Calculated properties

reaction TiNCl2* + H* → TiNCl* + HCl* on the N/Ti-terminated TiN(100) surface / harmonic transition-state theory on r2SCAN+rVV10//rev-vdW-DF2 (remark: the same calculation in rev-vdW-DF2 missed its lab check on barriers; freeing the products takes more than this barrier; only an estimate, as no saddle converged; a reactant or product has no intact minimum) / log10 of the forward rate constant in s⁻¹ (200 °C, per site at unit coverages) -14.3 / log10 of the forward rate constant in s⁻¹ (300 °C, per site at unit coverages) -9.3 / log10 of the forward rate constant in s⁻¹ (400 °C, per site at unit coverages) -5.7
slab model of the orthorhombic Pca21 ZrO2 (001) surface (free-standing, 8 cation layers), c as polar axis, positive polar surface functionalized with OH⁻ and negative one with H⁺, areal density 1 per 27 Å² each / HSE06 on r2SCAN+rVV10 geometries (remark: not checked against measurements; sensitive to the arrangement of H) / vacuum level at the polarization's positive face minus that at its negative face 0.23 eV
amorphous InGaZnO4 surface with OH at an areal density of 6.9 nm⁻², surface Ga atom (bonded to 3 O, and to Br of the adsorbate; 1.1 Å below the adsorbate-free surface's top heavy atom) beside reacted HBr (split into Br (on Ga) and H (on O)), surface coverage 0.86 nm⁻² / r2SCAN ΔSCF on r2SCAN+rVV10 geometries (remark: its lab check passed, but had no case like this; one small patch, and a learned potential made the glass; the surface is metastable, as it has a lower form; its calibration, in a metal, may not carry over; other products may be lower) / core-level Ga 2p3/2 binding energy (from the vacuum level of the adsorbate-free surface, calibrated to one measured line) 1122.45 eV
Ne–Si pair (neutral atoms, isolated), lowest state found, referenced to the free atoms / scalar-relativistic Hartree-Fock (remark: not checked against measurements) / interaction energy (2.4 Å apart) 0.258 eV / interaction energy (2.6 Å apart) 0.139 eV / interaction energy (2.8 Å apart) 0.073 eV
dangling bond of O3≡Si• type near the SiO2/Si0.75Ge0.25(110) interface (Si0.75Ge0.25 strained to Si), 4.3 Å into the amorphous SiO2 from interface 2, total charge 0, reaction: Si• + NH3 → Si-NH2 + H / r2SCAN+rVV10 + transition-state theory with a kT/h prefactor (remark: one path at one site in one model; the bonds that change differ from those named; an end point may not be fully relaxed; the products have a lower arrangement; not checked against measurements) / log10 of the zero-point-corrected reverse rate per second (at 125 °C) 9.3 / log10 of the zero-point-corrected reverse rate per second (at 400 °C) 11.0
La2PBr2 (#164), crystal structure from r2SCAN / PBEsol + Boltzmann transport with a constant mean free path (remark: the same calculation in r2SCAN missed its lab check; without dispersion, so weakly bound layers or chains may lie too far apart; so anisotropic that a polycrystal's value can lie far from the mean; numerically unsure, as it hardly conducts in one direction) / ordinary weak-field Hall coefficient at 295 K (negative if electron-like) (field along a) -4.47 ×10⁻¹⁰ m³/C / ordinary weak-field Hall coefficient at 295 K (negative if electron-like) (field along c) -9.05 ×10⁻¹⁰ m³/C / ordinary weak-field Hall coefficient at 295 K (negative if electron-like) (averaged over directions) -6.00 ×10⁻¹⁰ m³/C
amorphous In-Zn oxide (In:Zn = 1:1), O atom (bonded to 2 In and 1 Zn; 2.96 Å from the defect) at interstitial H (charge -1; as H on metal; nearest metals In at 1.8 Å, Zn at 2.3 Å, Zn at 2.6 Å, Zn at 2.7 Å and In at 3.2 Å) / HSE06 on r2SCAN geometries (remark: such values missed their lab check; a learned potential made the glass; usually not the lowest form at this charge) / quadrupole coupling C_Q of ¹⁷O 2.82 MHz
BH* → B* + H* on Cu(111) / rev-vdW-DF2 (remark: this method missed its lab check) / activation barrier from the adsorbed reactant 1.33 eV
reaction AlH2(Me-amd)* → AlH(Me-amd)* + H* on Al/Co-terminated CoAl(110), Me-amd: N,N'-dimethylacetamidinate / harmonic transition-state theory on RPBE//rev-vdW-DF2 / log10 of the backward rate constant in s⁻¹ (300 °C, per site at unit coverages) 11.9 / log10 of the reaction probability per collision from the gas (300 °C) 0.0
CCHCHCCHCC* on Mo(110) / rev-vdW-DF2 (remark: this method missed its lab check) / formation energy (against CH4(g) and H2(g)) 5.74 eV
gaseous Mo(iPrCp)H, name: hydrido(isopropylcyclopentadienyl)molybdenum / r2SCAN-D4//ωB97X-D3(BJ) (remark: the singlet is spin-contaminated, so the true gap is probably about twice this; a ground state's spin is unsure) / electronic energy of the singlet relative to the triplet 0.24 eV
a-HfO2 slab with 6.7 surface OH per nm², reaction Hf(NMe2)4 → HfC8H24N4(H)* (in which the surface's O-H bond parts, with what it took from the surface in brackets; Hf(NMe2)4 = tetrakis(dimethylamido)hafnium) at a full inhibitor layer of 1,3-dimethylimidazol-2-ylidene (bound by IMe + H* → C5H9N2*; 0.8 per nm²), in-plane cell area 1.19 nm² / HSE06-D3(BJ)//r2SCAN+rVV10 (remark: not checked against measurements; crowded by its periodic images; one patch of a glass that a learned potential made) / activation barrier (from the adsorbed state) 0.71 eV
(100) HfF4, reaction Hf(C2H5)2* + 2 F* → Hf vacancy + HfF2(C2H5)2(g) at a top Hf atom (originally bonded to 6 F), 1.52 nm² slab cell / RPBE//r2SCAN+rVV10 (remark: not checked against measurements) / desorption energy of the etch product 0.06 eV
NiAl (Pm-3m), Ti migration by the vacancy mechanism, on Al's site, paired with a vacancy of Al / RPBE on r2SCAN geometries (remark: not checked against measurements) / solute-vacancy binding energy (positive if they attract) 0.13 eV
gas-phase dissociative ionization e⁻ + GeMe2I2 → GeMeI2⁺ + CH3 + 2 e⁻ / PBE0-D3(BJ)//ωB97X-D3(BJ) (remark: not checked against measurements) / thermochemical threshold energy at 0 K 10.29 eV
gas-phase ion-pair formation e⁻ + AlCl2(OEt) → AlCl2⁻ + OEt⁺ (rearranged) + e⁻ / ωB97M-V//ωB97X-D3(BJ) (remark: not checked against measurements) / thermochemical threshold energy at 0 K 8.69 eV
gas-phase dissociative electron attachment e⁻ + ZnMe(OPh) → ZnMe⁻ + OPh / PBE0-D3(BJ)//ωB97X-D3(BJ) (remark: not checked against measurements) / thermochemical threshold energy at 0 K 2.29 eV
gas-phase abstraction from AlH(CH3)2 by CH3 to form Al(CH3)2 and CH4 / transition-state theory with Eckart tunneling on ωB97M-V//ωB97X-D3(BJ) / log10 of the reaction probability per collision (100 °C, high-pressure limit) -5.5 / log10 of the reaction probability per collision (200 °C, high-pressure limit) -5.3 / log10 of the reaction probability per collision (300 °C, high-pressure limit) -5.1 / log10 of the reaction probability per collision (400 °C, high-pressure limit) -4.9
amorphous In-Ga-Zn oxide (In:Ga:Zn = 3:1:2), O atom (bonded to 1 In and 3 Zn at 1.97 to 2.14 Å), defect-free, quenched sample 7 / HSE06 on r2SCAN geometries (remark: such values missed their lab check; a learned potential made the glass; the sign means little, as η is near 1) / quadrupole coupling C_Q of ¹⁷O 2.21 MHz
β-ZrF4 (100) surface, reaction Zr(NH2)* + F* + NH3(g) → Zr(NH2)2* + HF(g) at a top Zr atom (originally bonded to 6 F), 1.54 nm² slab cell / ωB97M-V//r2SCAN+rVV10 (remark: not checked against measurements; a state may be metastable) / reaction energy of the ligand's uptake 0.91 eV
amorphous SiO2 with 4.1 OH per nm², reaction O-H* + HfCpCl3 → O-HfCl3* + CpH (HfCpCl3 = trichloro(cyclopentadienyl)hafnium) at a full inhibitor layer of (dimethylamino)trimethylsilane (bound by SiMe3(NMe2) + H* → SiC3H9* + C2H7N; 2.8 per nm²), 1.45 nm² cell, gas at 10 Pa / transition-state theory on r2SCAN+rVV10 (remark: not checked against measurements; a higher saddle may lie on the way; one patch of a glass that a learned potential made; the slab has a lower form; with estimated vibrations) / log10 of the net rate per site in s⁻¹, ignoring competing reactions (150 °C) -29.6 / log10 of the net rate per site in s⁻¹, ignoring competing reactions (250 °C) -24.4 / log10 of the net rate per site in s⁻¹, ignoring competing reactions (350 °C) -20.9
amorphous mixed oxide of indium, gallium and zinc in the atomic proportions 3:2:1, Zn atom (bonded to 6 O; to 4 O without the defect; 2.52 Å from the defect) at interstitial H (charge -1; as a hydroxyl; nearest metals Ga at 2.3 Å, Zn at 2.5 Å, Ga at 2.6 Å, In at 2.8 Å and In at 2.8 Å) / r2SCAN (remark: such values missed their lab check; a learned potential made the glass; metals trap two of the electrons, and in HSE06 such forms are almost never as stable as charge +1; includes a lasting rearrangement of the glass) / quadrupole coupling C_Q of ⁶⁷Zn -23.1 MHz / field-gradient asymmetry η 0.17
rs-MgO (16-f.u. supercell, 1 Mg replaced with Be), (111) film clamped to the lattice of NbN, space group Cm, pseudocubic axes a ≤ b ≤ c, single domain at 0 K and fixed strain / LDA (remark: not checked against measurements; r2SCAN+rVV10 misses the rise in permittivity seen in real (Be,Mg)O films) / permittivity between fields of ±1 MV/cm (normal to the film) 12.0 / polarization induced by 1 MV/cm (normal to the film) 0.97 μC/cm² / energy density stored at 1 MV/cm (normal to the film) 0.49 J/cm³
wurtzite GaN (P63mc), Sc on Ga's site next to a vacancy of Ga, net spin 1 μB at charge -2 and 0 μB at charge -3 / r2SCAN (remark: such values missed their lab check) / relaxation energy (charge -2, from the geometry of charge -3) 0.35 eV / Huang Rhys factor (charge -2, from the geometry of charge -3) 7.9 / effective phonon energy (charge -2, along the -2/-3 configuration coordinate) 33 meV / relaxation energy (charge -3, from the geometry of charge -2) 0.52 eV / Huang Rhys factor (charge -3, from the geometry of charge -2) 11 / effective phonon energy (charge -3, along the -2/-3 configuration coordinate) 39 meV